Calculated properties

Task: estimate the DFT (r2SCAN) result for Ti4MoIr5 (space group P4/mmm).
Answer: avg. Im ε_inter for λ from 800 to 2500 nm 19

Task: estimate the DFT (r2SCAN) result for Cu2Au5Si (space group Cmcm).
Answer: avg. Im ε_inter for λ from 800 to 2500 nm 55

Task: estimate the DFT (r2SCAN) result for PtCuZnAl (space group F-43m).
Answer: avg. Im ε_inter for λ from 800 to 2500 nm 16

Task: estimate the DFT (r2SCAN) result for ScRhSn (space group P63/mmc).
Answer: avg. Im ε_inter for λ from 800 to 2500 nm 15